{"formula": "amorphous In-Ga oxide (In:Ga = 2:1)", "case": "O atom (bonded to 1 In and 2 Ga; 3.30 Å from the defect) at an O vacancy (charge 0; the missing O was bonded to 2 In and 1 Ga; nearest metals Ga at 1.6 Å, In at 1.9 Å, In at 2.6 Å, Ga at 3.1 Å and In at 3.6 Å)", "xc": "LAK on r2SCAN geometries", "remark": "such values missed their lab check; a learned potential made the glass", "oxygen-17 quadrupolar coupling C_Q [MHz]": 4.74}
{"formula": "monoclinic zirconium oxide", "sg": "P21/c", "case": "Ti–C defect pair (Ti_{Zr}–C_{O}), ground-state configuration in each charge state", "xc": "HSE06", "remark": "its two charges lie on unlike sites or axes; not checked against measurements", "CTL (+4/+2) referenced to the valence band edge, cell volume changed hydrostatically by -1.5% [eV]": 2.400, "CTL (+4/+2) referenced to the valence band edge, cell volume changed hydrostatically by +1.5% [eV]": 2.611, "defect level E(+4/+2) − E_v, (001) biaxial strain of -2% [eV]": 2.406, "defect level E(+4/+2) − E_v, (001) biaxial strain of +2% [eV]": 2.651, "CTL (+4/+2) referenced to the valence band edge at -1% strain, uniaxial loading along [100] [eV]": 2.528, "CTL (+4/+2) referenced to the valence band edge at +1% strain, uniaxial loading along [100] [eV]": 2.472}
{"formula": "zinc-blende gallium(III) arsenide", "sg": "F-43m", "case": "H–Zn defect pair (H_{i}–Zn_{Ga}), q = 0", "xc": "r2SCAN", "remark": "such values missed their lab check; one k-point can split like atoms by about 0.3 eV", "initial-state chemical shift of the arsenic 3d binding energy for one atom 2.5 Å from the centre of the defect, referenced to the perfect lattice [eV]": 0.42, "initial-state chemical shift of the arsenic 3d binding energy for one atom 2.6 Å from the centre of the defect, referenced to the perfect lattice [eV]": -0.23, "mean initial-state As 3d binding energy shift of 2 atoms at 2.7 Å from the defect centre, relative to the pristine crystal [eV]": -0.23}
{"formula": "sphalerite-type cadmium(II) telluride", "case": "H–Cl defect pair (H_{i}–Cl_{Te}), charge 0, atom: Te with 4 Cd at 2.84 to 2.86 Å, 4.6 Å from the defect", "xc": "PBEsol ΔSCF on r2SCAN geometries", "remark": "such values missed their lab check, which had only other elements", "Te 3d core-level shift (CLS) referenced to the ideal bulk crystal [eV]": 0.07}
{"formula": "amorphous phase of In-Ga-Zn-O with 3:1:2 cation stoichiometry", "case": "In atom (bonded to 4 O; to 5 O without the defect; 3.29 Å from the defect) at an O vacancy with one H 2.1 Å away (charge -1; as H on metal; the missing O was bonded to 3 In; the metals nearest to the vacant site are In at 1.8 Å, In at 2.1 Å, In at 2.5 Å, In at 3.7 Å and In at 3.7 Å)", "xc": "r2SCAN", "remark": "not checked against measurements; a learned potential made the glass; the structure isn't a minimum in HSE06; it may ionize in a larger cell; metals trap two of the electrons, and in HSE06 such forms are almost never as stable as charge +1; without the cell's charged background, about 0.2 eV higher per unit of positive charge; with the core hole its sign may differ", "In 1s binding energy shift without final-state effects, relative to the In average in the defect-free film [eV]": 0.17, "initial-state In 1s core-level binding energy shift relative to the same atom in the defect-free structure [eV]": 0.25}
{"formula": "S on Si's site near the interface of pseudomorphic Si0.75Ge0.25 on Si(001)", "case": "3.4 Å deep in Si, measured from interface 1", "xc": "TASK", "remark": "one site in one model; shallow levels aren't counted", "most stable defect charge state with the Fermi energy at the valence-band maximum of Si0.75Ge0.25 [e]": 2, "most stable defect charge when the Fermi energy is at the bottom of the Si0.75Ge0.25 conduction band [e]": 0.00}
{"formula": "amorphous InGaZnO4 cooled from the melt at 270 K/ps", "case": "H atom (neighbours Ga at 1.62 Å (which has 3 O), Zn at 2.09 Å (3 O), In at 2.30 Å (5 O); nearest O at 2.63 and 2.71 Å) at an O vacancy holding one H (charge 0; as H on metal; the missing O was bonded to 2 In, 1 Ga and 1 Zn; nearest metals Ga at 1.8 Å, Zn at 2.0 Å, In at 2.3 Å, In at 3.6 Å and In at 3.7 Å)", "xc": "r2SCAN", "remark": "a learned potential made the glass; this form is never the stable one in HSE06", "s-channel spin population in the atom's projector augmented-wave sphere [electrons]": 0.001}
{"formula": "rhombohedral lanthanum aluminum oxide", "sg": "R-3c", "case": "B at the La position, optimal growth conditions for doping, B at -5.25 eV and La at -8.14 eV on a chemical-potential scale where the pure elements are 0", "xc": "r2SCAN with HSE06 band edges + a polaron self-interaction correction", "remark": "a lower state may be missing; not checked against measurements", "E_f(q = +1, E_F = E_VBM) [eV]": 2.61}
{"formula": "polar orthorhombic (Pca21) HfO2 with N on 3.12% of the anion sites and compensating vacancies on 1.56% of the O sites", "case": "(001) film at -2% biaxial strain, Hf32O61N2 cell, single domain, axis 1 the long one and 3 along the polarization as counted from fluorite", "xc": "r2SCAN+rVV10", "remark": "not checked against measurements", "e33 [C/m2]": -0.54, "e31 [C/m2]": -0.72, "e32 [C/m2]": -1.34, "e15 [C/m2]": 0.01, "e24 [C/m2]": 0.75}
{"formula": "dissociation of adsorbed HCOOH into adsorbed CHOH and O on the Ru(0001) surface precovered with 1.9 MeCp ligands per nm²", "case": "1.59 nm² surface supercell", "xc": "rev-vdW-DF2", "transition-state O–C bond length for the bond being broken [Å]": 1.81, "magnitude of the imaginary frequency at the transition state in the rigid-slab approximation [cm-1]": 297, "net Bader charge of the adsorbate at the transition state [e]": -0.74, "ZPVE correction to the forward barrier height [eV]": -0.02}
{"formula": "MgCp2 adsorbed on bare Pd(111)", "case": "coverage 0.95 per nm², reacted: split into MgC5H5 (on Pd) and C5H5 (on Pd), 5 Mg-C bonds opened", "xc": "vdW-DF2", "remark": "the same calculation in r2SCAN+rVV10 missed its lab check", "adsorption energy with surface reaction, referenced to the gas-phase molecule (exothermic negative) [eV]": -2.07}
{"formula": "SiCl3OH(a) → SiCl2OH(a) + Cl(a) on the Si-terminated (110) face of Mo5Si3", "xc": "rev-vdW-DF2", "transition-state Si–Cl bond length for the bond being broken [Å]": 2.19, "magnitude of the imaginary frequency at the transition state in the rigid-slab approximation [cm-1]": 83, "net Bader charge of the adsorbate at the transition state [e]": -0.24, "ZPVE correction to the forward barrier height [eV]": -0.01}
{"formula": "SnO2 in non-crystalline form", "case": "reaction Sn-O + H2O → Sn-OH + H-O of one molecule with one Sn-O bond, single typical site: bond length 2.22 Å, Sn under attack with 7 O neighbors, departing O with 3 Sn neighbors and angles to the bond of 113° and 139°", "xc": "r2SCAN+rVV10", "remark": "this method missed its lab check on reaction energies; a learned potential made the glass; other bonds change too; the search is unsure in glasses with a metal; the attacked bond doesn't fully break", "Gibbs free energy of reaction at 25 °C with each gas at 1 bar [eV]": 1.31, "Gibbs free energy of reaction at 400 °C with each gas at 1 bar [eV]": 1.96, "Gibbs free energy of reaction at 900 °C with each gas at 1 bar [eV]": 2.80}
{"formula": "wurtzite GaN", "sg": "P63mc", "case": "As on N's site next to B on Ga's site, charge +2, C1 symmetry", "xc": "RPBE at r2SCAN's lattice", "mean B–N distance (defect B to 3 N neighbours) [Å]": 1.541}
{"formula": "pristine (110) face of NiAl", "case": "ordered monolayer of the thiol C4H10S (R-SH → RS* + ½ H2, R = butyl), surface density 4.33 molecules per nm², 1 in each cell", "xc": "BEEF-vdW on rev-vdW-DF2 geometries", "remark": "this kind of calculation missed its lab check; such changes were mostly too negative", "ΔWF upon coating [eV]": -1.20}
{"formula": "Ti2AlC", "sg": "P63/mmc", "case": "Zn at the Al position", "xc": "PBEsol on r2SCAN geometries", "remark": "not checked against measurements", "dissolution energy of Zn with elemental bulk Zn and Al as reference states [eV]": 0.72}
{"formula": "Y/P co-substituted Hf0.5Zr0.5O2 (monoclinic, P21/c) with cation fractions of 3.12% and 3.12%, respectively", "case": "fully relaxed, single Hf15Zr15YPO64 SQS", "xc": "r2SCAN", "remark": "not checked against measurements", "smallest pseudocubic lattice constant [Å]": 5.160, "second-longest pseudocubic lattice parameter [Å]": 5.180, "length of the longest pseudocubic cell edge [Å]": 5.341}
{"formula": "reaction SiH2(SiH3)-SiH3 + F⁻ (Si-Si cleavage, aqueous, Si cluster model)", "case": "6 additional explicit water molecules, 1 M etchant, associative mechanism", "xc": "r2SCAN-D4/SMD//B3LYP-D4", "remark": "this method missed its lab check", "Gibbs free energy of the product complex relative to the separated reactants at 25 °C [kJ/mol]": -21.2}
{"formula": "HfO2/SiO2 on s-Si0.75Ge0.25(001) (pseudomorphic to Si)", "case": "O atom (bonded to 2 Si at 1.66 to 1.67 Å with an angle of 164°; 2.7 Å from the defect's centre; 2.8 Å into the amorphous SiO2 from the Si0.75Ge0.25/SiO2 interface at the channel's lower face) at interstitial H (charge +1; 2.8 Å into the amorphous SiO2 from the SiO2/HfO2 interface nearest the channel's lower face) in a stack", "xc": "PBEsol ΔSCF on HSE06 geometries", "remark": "atoms' shifts narrowly missed their lab check; one small model of the interface; the alloy is an ordered stand-in", "shift in the oxygen 1s binding energy from its average in the interior of the amorphous SiO2 on the channel's upper face in the structure without the defect [eV]": 0.80, "O 1s shift, initial-state part, relative to the mean line inside the defect-free amorphous SiO2 on the upper face of the channel [eV]": 1.12, "screening contribution to the O 1s CLS vs. the mean line in defect-free amorphous SiO2 on the upper face of the channel [eV]": -0.32}
{"formula": "Ta2AlC", "sg": "P63/mmc", "case": "diffusion of interstitial Ge", "xc": "RPBE on r2SCAN geometries", "remark": "not checked against measurements", "activation energy for migration within the (001) plane [eV]": 0.17, "E_m (3D), upper bound [eV]": 6.98, "dissolution energy of Ge at the rate-limiting saddle point (reference: bulk germanium) [eV]": 2.65}
{"formula": "uncovered (111) face of copper", "case": "band of the skeletal bend at CH bonded to two C and Ru (mixed with the antisymmetric Ru-C stretch of CH bonded to two C and Ru; 2 modes per cell) at the reacting site after the step RuCp2 → Ru(C5H5)* + C5H5*, 0.9 nm² supercell", "xc": "r2SCAN+rVV10", "remark": "such values missed their lab check in r2SCAN+rVV10; the product may have lower forms", "harmonic band position averaged over modes with intensities as weights [cm-1]": 565, "harmonic frequency with H replaced by D [cm-1]": 499}
{"formula": "iridium (Ir)", "sg": "Fm-3m", "case": "freestanding 5.01-nm-thick (100)-oriented thin film, conduction along [001] at 300 K, 26 atomic planes thick", "xc": "r2SCAN", "remark": "not checked against measurements", "Sharvin conductance per unit width with E_F shifted by -0.2 eV [G₀/nm]": 107, "Sharvin conductance per unit width with E_F shifted by -0.1 eV [G₀/nm]": 108, "Sharvin conductance per unit width with E_F shifted by +0.1 eV [G₀/nm]": 112, "Sharvin conductance per unit width with E_F shifted by +0.2 eV [G₀/nm]": 115}
{"formula": "bare CoSi2(111), ending in a Si-Co-Si trilayer", "case": "Ga atom (in a molecule with no bond to the surface; bonded to 3 C) of intact adsorbed GaEt3, coverage 0.91 per nm²", "xc": "RPBE ΔSCF on r2SCAN+rVV10 geometries", "remark": "its lab check passed, but had no case like this; its calibration, in a metal, may not carry over; at best metastable, as a reacted form is lower; a charge-transfer final state, so the main line may lie higher", "Ga 2p3/2 BE (vs. E_F, one-point calibration to experiment) [eV]": 1115.10}
{"formula": "monoclinic hafnium dioxide", "case": "Y–Al defect pair (Y_{Hf}–Al_{Hf}), charge -2, atom: O with 1 Al at 1.86 Å, 1 Hf at 2.07 Å and 1 Y at 2.24 Å, 1.9 Å from the defect", "xc": "HSE06 ΔSCF on r2SCAN geometries", "remark": "such values missed their lab check", "oxygen 1s core-electron binding energy minus its value at the same site in the defect-free lattice [eV]": -1.00, "O 1s core-level shift with respect to the site-averaged pristine bulk value [eV]": -1.26}
{"formula": "tungsten monocarbide (WC)", "sg": "P-6m2", "case": "diffusion of interstitial Ge", "xc": "optB86b-vdW on r2SCAN geometries", "remark": "not checked against measurements", "activation energy for migration within the (001) plane [eV]": 1.54, "E_m (3D), upper bound [eV]": 5.00, "dissolution energy of Ge at the rate-limiting saddle point (reference: bulk germanium) [eV]": 10.34, "true interstitial energy above the ground-state configuration on a host lattice site [eV]": 0.34, "interstitial migration energy E_m along a path that never takes a substitutional site [eV]": 4.56}
{"formula": "aluminum at the coincidence-lattice interface between the (001) faces of W and TiN", "case": "substitutional at the W site under greatest compression, 0.80 nm² per solute, 8:9 supercell matching, rotation 45°, in-plane strain in TiN of -0.2% and -0.2%", "xc": "r2SCAN", "remark": "not checked against measurements; an idealized interface, with no sites tried inside the TiN", "solute segregation energy, referenced to a substitutional site in bulk W (negative values favour segregation) [eV]": -1.00}
{"formula": "gaseous Ti(NCO)(NMe2)3⁻", "case": "doublet, anion of: tris(dimethylamido)(isocyanato)titanium", "xc": "ωB97X-D3(BJ)", "ZPE correction [eV]": 6.956}
{"formula": "•N≡Ga3 dangling bond with an added F, near the interface of Al2O3 on GaN(0001)", "case": "interface 2 (Al2O3 on N-polar GaN(000-1)), 1.3 Å into the GaN", "xc": "HISS", "remark": "one site in one model; a lower structure may be missing; the passivant doesn't stay bonded at the defect; the defect moves or rebonds away from this site; its depth differs with its charge; the same calculation in HSE06 missed its lab check", "energy of the -1/-2 transition level relative to the valence-band edge of GaN [eV]": 2.47}
{"formula": "gas-phase protolysis Hf(N(CH3)2)3Cp + CH3OH → Hf(N(CH3)2)3(CH3O) + CpH", "xc": "ωB97X-D3(BJ)", "entropy change from separated reactants to the transition state on the singlet potential energy surface at 298 K and 1 bar [J/(mol K)]": -169.7, "change in zero-point energy on going from the free reactants to the singlet transition state [kJ/mol]": -10.4}
{"formula": "OH⁻ attack on an AlF2(H2O)-NHAl(OH)2(H2O) cluster representing AlN with Al–N bond rupture in aqueous medium", "case": "with 3 extra water molecules treated explicitly, 1 mol L⁻¹ etchant, via hydrolysis", "xc": "PBE0-D3(BJ)/SMD//B3LYP-D4", "remark": "this method missed its lab check; the metal has fewer neighbors than in many solids, so may react far more easily than its film; the metal may hold too few waters; ωB97M-V's barriers on metals are below measured ones; forms with a further bridge, which can be much lower, were left out", "Gibbs free energy barrier at 25 °C (largest rise from the reactants or any preceding minimum) [kJ/mol]": 37.3, "log10 of the reaction rate per bond in 1/s from the Eyring equation at 25 °C with 1 M etchant": 6.3}
{"formula": "carbon (C)", "sg": "Fd-3m", "case": "N–Mg defect pair (N_{C}–Mg_{C}), charge -1, atom: Mg with 1 N at 1.81 Å and 13 C at 1.83 to 2.58 Å, part of the defect", "xc": "r2SCAN ΔSCF", "remark": "such values missed their lab check, which had only other elements; one k-point can split like atoms by about 0.3 eV; the frozen core may make Mg's shifts 10 to 20% too large", "Mg 2p XPS chemical shift vs. Mg on the C site (q = -2) [eV]": 1.60, "initial-state term of ΔE_B(Mg 2p) (reference: Mg on the C site, defect charge -2) [eV]": 1.46, "Mg 2p XPS shift due to final-state effects (referenced to magnesium substituting for carbon in the -2 charge state) [eV]": 0.14}
{"formula": "the aqueous cleavage of the Si-B bond of SiF3-BH3⁻ (a cluster model of boron-doped silicon) by HF", "case": "3 further explicit waters, etchant at 1 mol/L, associative path", "xc": "ωB97M-V/SMD//B3LYP-D4", "remark": "this method missed its lab check", "Gibbs free energy barrier at 25 °C (largest rise from the reactants or any preceding minimum) [kJ/mol]": 120.6, "log10 of the reaction rate per bond in 1/s from the Eyring equation at 25 °C with 1 M etchant": -8.3, "base-10 logarithm of the second-order rate constant per bond in L/(mol·s) from the Eyring equation at 25 °C and infinite dilution": -8.3}